[r²SCAN+rVV10] clean (111) surface of rhodium, C atom (in C5H7O2; bonded to H and 2 C, and to Rh of the surface) of the adsorbed product of the step Cu(acac)2 → Cu(acac)* + acac*, 1.01 nm⁻² coverage (remark: the product may have lower forms): r(C-H) = 1.09 Å, C-C bond length (min) = 1.43 Å, longest C–C bond length = 1.49 Å, C(adsorbate)-Rh(surface) bond distance = 2.15 Å, vertical position with respect to the top non-H surface atom prior to adsorption = 2.1 Å
[r²SCAN+rVV10] clean (111) surface of copper, C atom (bonded to 3 H and C; one of 6 alike) of intact adsorbed SiH2(NHtBu)2, 0.67 nm⁻² coverage: r(C-H) = 1.09 Å, length of the C–C bond = 1.53 Å, vertical position with respect to the top non-H surface atom prior to adsorption = 5.5 Å
[r²SCAN+rVV10] hydroxylated wurtzite ZnO(0001), with 5.6 bridging OH per nm², C atom (in CH3Ga; bonded to 3 H and Ga) of the adsorbed product of the step O-H* + O-GaMe2* → (O)2GaMe* + CH4 (earlier: GaMe3 binds at O-H and loses Me as CH4), coverage 0.92 per nm² (remark: the slab has an unscreened polarization field; the product may have lower forms): r(C-H) = 1.09 Å, r(C-Ga) = 1.95 Å, vertical position with respect to the top non-H surface atom prior to adsorption = 3.0 Å
[r²SCAN+rVV10] α-cristobalite SiO2(101) with 4.9 single silanols per nm², C atom (in a molecule with no bond to the surface; bonded to 3 H and C; one of 3 alike) of intact adsorbed PEt3, coverage 0.61 per nm²: r(C-H) = 1.09 Å, length of the C–C bond = 1.52 Å, vertical position with respect to the top non-H surface atom prior to adsorption = 2.3 Å
[r²SCAN+rVV10] hydroxylated monoclinic ZrO₂(1̄11) surface (4.5 bridging OH/nm²), C atom (bonded to H, 2 C and Hf; C-C 1.46 Å, C-Hf 2.42 Å) of intact adsorbed HfCp2Cl2, 0.75 nm⁻² coverage (remark: partly dissociated, with a bond stretched by over 18%; at best metastable, as a reacted form is lower; a bond of the surface opens): r(C-H) = 1.09 Å, vertical position with respect to the top non-H surface atom prior to adsorption = 1.5 Å
[r²SCAN+rVV10] clean amorphous Al₂O₃ surface, C atom (in CH3; bonded to 3 H, and to Al of the surface) of reacted InMe3 (split into C2H6In (on O) and CH3 (on Al)), 0.90 nm⁻² coverage (remark: one small patch, and a learned potential made the glass; other products may be lower): r(C-H) = 1.10 Å, C(adsorbate)-Al(surface) bond distance = 1.97 Å, vertical position with respect to the top non-H surface atom prior to adsorption = 1.6 Å
[r²SCAN+rVV10] amorphous HfO₂ surface with OH at an areal density of 6.7 nm⁻², C atom (in C7H12HfNO; bonded to H, 2 C and Hf; one of 5 alike) of the adsorbed product of the step O-Hf(C5H5)(NMe2)2* + H2O → O-Hf(C5H5)(NMe2)(OH)* + HNMe2 (earlier: HfCp(NMe2)3 binds at O-H and loses NMe2 as HNMe2), 0.84 nm⁻² coverage (remark: one small patch, and a learned potential made the glass; the product may have lower forms): r(C-H) = 1.08 Å, C-C bond length (min) = 1.41 Å, longest C–C bond length = 1.42 Å, r(C-Hf) = 2.52 Å, vertical position with respect to the top non-H surface atom prior to adsorption = 2.2 Å
[r²SCAN+rVV10] silicon (100) surface (2×1) whose dimers each carry one hydrogen atom and one NH₂ group, with all the groups on the same side of the row, C atom (bonded to 3 H and N; one of 8 alike) of intact adsorbed Zr(NMe2)4, 0.85 nm⁻² coverage: r(C-H) = 1.10 Å, r(C-N) = 1.45 Å, vertical position with respect to the top non-H surface atom prior to adsorption = 5.2 Å